Computed values

## cubic trimolybdenum silicide (Mo₃Si) in #223, Pᵢ migration, highest saddle point for 3D diffusion, P coordinated by 5 Mo and 2 Si, host Mo displaced from lattice sites
r2SCAN results
shortest P-Mo interatomic distance: 2.14 Å
shortest P-Si interatomic distance: 2.16 Å
distance from P to the nearest ideal Mo lattice site (vacant): 1.34 Å
site-to-site distance d for the P jump: 1.07 Å

## tetragonal molybdenum disilicide (MoSi₂) in #139, V_Si–P complex, P adjacent to 5 Mo and 9 Si
r2SCAN results
shortest P-Mo interatomic distance: 2.55 Å
shortest P-Si interatomic distance: 2.59 Å
distance from P to the nearest ideal Si lattice site (vacant): 0.04 Å